| formula | space group | functional | result |
|---|---|---|---|
| monoclinic AcInO2Se | P2_1/m, #11 | r²SCAN | r2SCAN gap without the coupling 1.99 eV |
| NaLiCaI4 | Imma | r2SCAN+rVV10 | mean Bader charge (Na) 0.86 e; mean Bader charge (Li) 0.90 e; mean Bader charge (Ca) 1.53 e; mean Bader charge (I) -0.82 e |